- tetragonal ZrGa₃ intermetallic [I4/mmm, #139], (100) face, 5.8-Å-thick slab: SevenNet-0 (machine-learned potential) surface energy 1.20 J/m²
- rhombohedral indium aluminum selenide (InAlSe₃) [R3c, #161]: DFT (PBEsol) (remark: without LO-TO splitting) highest zone-center phonon frequency 289 cm⁻¹